DFT results

1. Be2CdPbSe6Sn2 in Pm: DFT-LDA (remark: doubtful: it includes the strain energy of another functional's geometry) ΔH_mix relative to PbSnBeSe3 (P21/m) and CdSnBeSe3 (P21/m) 10.39 meV atom⁻¹